DFT results

We ran r2SCAN on GaAlPSb (#156) and found that its formation energy is -0.31 eV per atom. We ran SevenNet-l3i5 (machine-learned potential) on a freestanding sheet of GeSSe and found that its formation energy is -0.17 eV per atom. When Ba2Eu2As2O (#64) is calculated with PBE+U, the formation energy is -1.59 eV per atom. When BeZnSeTe (#156) is calculated with r2SCAN, the formation energy is -0.58 eV per atom. When hafnium tin selenide (HfSnSe4) (#65) is calculated with WC (remark: doubtful: it includes the strain energy of another functional's geometry), the formation energy is -0.66 eV per atom. We ran PBE on silver tin chloride (Ag2SnCl6) (#225) and found that its formation energy is -0.53 eV per atom. When intermetallic WSn2 (#180) is calculated with SevenNet-0 (machine-learned potential), the formation energy is 0.65 eV per atom. We ran PBE on lead strontium tin oxide (PbSrSn2O6) (#123) and found that its formation energy is -1.76 eV per atom.